Simulation summary

| Compound | Symmetry | Case | Theory | Remark | Result |
|---|---|---|---|---|---|
| amorphous multicomponent oxide with In, Ga and Zn cations in a mole ratio of 5:1:6 | - | O atom (bonded to 1 In, 1 Ga and 2 Zn; 2.72 Å from the defect) at an O vacancy (charge 0; the missing O was bonded to 1 In, 1 Ga and 2 Zn; nearest metals Ga at 1.4 Å, Zn at 1.6 Å, Zn at 1.7 Å, In at 2.7 Å and Zn at 3.3 Å) | DFT-r2SCAN | not checked against measurements; a learned potential made the glass; with the core hole its sign may differ | initial-state O 1s binding-energy shift (relative to its element's mean in the defect-free film) 0.57 eV; initial-state O 1s binding-energy shift (relative to the same atom without the defect) -0.01 eV |
| RuAl | Pm-3m | Be migration by the vacancy mechanism, on Ru's site, paired with a vacancy of Ru | RPBE on r2SCAN geometries | not checked against measurements; an upper bound; activation energies built on it missed their lab check | migration barrier (in all three dimensions) 2.19 eV; top of the highest hop in which the guest moves (above the lowest guest-vacancy pair) 1.90 eV |
| OH-terminated α-cristobalite SiO2(101) with 4.9 single Si-OH groups per nm² | - | band of the antisymmetric C-H stretch of CH3 bonded to C (8 modes per cell) at the reacting site after the step O-SiMe3* + [AlMe2(OiPr)]2 → O-Al2Me3(OiPr)2* + SiMe4 (earlier: SiMe3(NMe2) binds at O-H and loses NMe2 as HNMe2), cell covering 1.6 square nanometres | rev-vdW-DF2 | not checked against measurements; the product may have lower forms | infrared intensity (per cell, field normal to the surface) 19 km/mol |
| reaction in water in which H2O2, acting with HF, oxidizes the Si–Ge bond of Si(OH)3-GeH3 (a molecular model of SiGe) | - | 3 additional explicit water molecules, 1 M preassociated etchant, stepwise oxidation | PBE0-D3(BJ)/SMD//B3LYP-D4 | this method missed its lab check; in ωB97M-V/SMD it lies below a neighboring minimum, so is no barrier from that side | Gibbs energy of the first transition state relative to the separated reactants (Si-O forms and H transfer, 25 °C) 64.2 kJ/mol |
| tetragonal SrTiO3 | - | Cd on the Ti site, overall spin moment 0 μB when the defect charge is 0, 1 μB when it is -1 | HISS | one charge is never the lowest (negative U); one vibration describes it poorly; depends on the cell's size; may include a distortion of the host itself; from an extrapolated curve; such barriers missed their lab check, and real ones can be far lower | Marcus capture barrier (electron capture at charge 0) 0.17 eV; classical capture barrier from the configuration-coordinate curves (hole capture at charge -1) 0.26 eV; Marcus capture barrier (hole capture at charge -1) 0.27 eV |
| atomic I adsorbed on Ir(111) precovered with 1.9 hfac per nm² | - | 1.61 nm² cell, hfac: hexafluoroacetylacetonate | rev-vdW-DF2 | this method missed its lab check on clean surfaces | adsorption energy (negative if bound) -3.03 eV |
| rocksalt MgO | - | Cu on the Mg site, q = -1 | PBEsol (partly with r2SCAN force constants) + T-matrix | not checked against measurements; the defect's scattering is probably a little low; a charged defect's resonance can depend on the cell's size | lowest resonant phonon-scattering frequency (sharp or broad, from the scattering phase shifts) 2.8 THz |
| Si2CN4 | Aea2 | interstitial Ta, with chemical potentials relative to the elements of -3.38 eV for Ta | r2SCAN with HSE06 band edges | a lower state may be missing; the host itself is unstable; the chemical potentials are unsure; not checked against measurements | formation energy with Fermi level at valence band top (charge +1) 3.14 eV; formation energy with Fermi level at valence band top (charge -1) 8.54 eV; formation energy with Fermi level at valence band top (charge -2) 13.99 eV |
| gallium substituting for hafnium near the interface of amorphous HfO2 on amorphous InGaZn4O7 | - | 8-coordinated site (all O) in amorphous HfO2, 2.1 Å away from interface 2 | HISS | one site in one model; involves a charge at which the stack's own anions bond to each other; the same calculation in HSE06 missed its lab check | transition level above valence band of amorphous InGaZn4O7 (+2/+1) 1.56 eV; transition level above valence band of amorphous InGaZn4O7 (+1/-1) 2.34 eV |
| amorphous In-Zn oxide (In:Zn = 1:3) | - | H atom (neighbours Zn at 1.75 Å (which has 3 O), In at 1.87 Å (3 O); nearest O at 2.41 and 2.55 Å) at an O vacancy holding two H (charge 0; as two H on metals; the missing O was bonded to 3 In and 1 Zn; nearest metals In at 1.7 Å, Zn at 2.3 Å, In at 2.4 Å, In at 2.7 Å and In at 3.6 Å) | LAK on r2SCAN geometries | such values missed their lab check, which had only other elements; a learned potential made the glass | quadrupole coupling C_Q of ²H 0.060 MHz; field-gradient asymmetry η 0.30 |
| fluorinated monoclinic HfO2(-111), with 18.3 F per nm² | - | ligand transfer F* + AlCl2(CH3) → Cl* + AlFCl(CH3), which hands Cl to a top Hf atom (originally bonded to 5 F and 3 O), 1.31 nm² cell | RPBE//r2SCAN+rVV10 | not checked against measurements; other bonds change too; the starting site has a lower form; the surface is metastable, as it has a lower form | reaction energy (from the separated reactants to the separated products) 0.78 eV; reaction energy (from the separated reactants to the adsorbed products, before desorption) 1.97 eV; desorption energy of the gaseous product -1.19 eV |
| reaction [Te(C6H5O7)(OH)4]⁻(aq) ⇌ [TeO(C6H5O7)(OH)3]²⁻(aq) + H⁺(aq) | - | ligand, in any protonation state: citrate | r2SCAN-D4/SMD//B3LYP-D4 with no outer waters and a literature proton hydration energy | the same calculation in ωB97M-V/SMD missed its lab check; the method's mean absolute error on like measurements is 4.0 log units | pKa at 25 °C 4.1 |
| 4H-SiC | P63mc | Ge on the Si site paired with O on the C site, 4H polytype, charge +1, spin 1/2, on the hexagonal site of C and the quasi-cubic site of Si, about Cs symmetry, nucleus: C with 3 Si at 1.86 to 1.87 Å and 1 Ge at 1.93 Å, 1.93 Å from the atom with the most spin | DD-PBE0 on HSE06 geometries | - | isotropic ¹³C hyperfine coupling a 10.1 MHz; axial ¹³C hyperfine coupling b (A∥ = a + 2b) 5.35 MHz; net spin on the atom (in its Voronoi cell) 0.057 electrons |
| breaking of the silicon-silicon bond in SiF3-Si(OH)3 (a molecular model of silicon) by the F⁻ ion in water | - | 3 extra explicit H2O, [etchant] = 1 M, associative pathway | ωB97M-V/SMD//B3LYP-D4 | this method missed its lab check; the change with temperature is unreliable | Gibbs energy barrier at 80 °C (largest rise from the reactants or any minimum reached first) 90.9 kJ/mol; log10 of the Eyring rate per bond in s⁻¹ (80 °C, 1 mol/L of etchant) -0.6 |
| zircon (ZrSiO4) | - | Ag on the Zr site | DFT-HSE06 | this charge state isn't settled | distance from the Ag atom to its nearest neighbour, O (charge +1) 2.02 Å; displacement of the Ag atom from the lattice site (charge +1) 0.42 Å; distance from the Ag atom to its nearest neighbour, O (charge 0) 2.00 Å; displacement of the Ag atom from the lattice site (charge 0) 0.34 Å; distance from the Ag atom to its nearest neighbour, O (charge -1) 2.12 Å; displacement of the Ag atom from the lattice site (charge -1) 0.33 Å |
| 1.4×10²¹ cm⁻³ Sn-doped InAlP2 (P-4m2 host, Al-site dopant fraction 12.5%) | - | neutral dopants arranged periodically in an ordered alloy, fixed undoped r2SCAN cell, without spin-orbit interaction | TASK on r2SCAN geometries | not checked against measurements; its carriers are neither clearly free nor bound | energy of the conduction valley at 0.21 of the way from Γ to Z relative to the band edge (undoped host) 0.108 eV; change on doping in the energy of the conduction valley at 0.21 of the way from Γ to Z relative to the band edge -0.048 eV; energy of the conduction valley at R relative to the band edge (undoped host) 0.102 eV; change on doping in the energy of the conduction valley at R relative to the band edge 0.054 eV |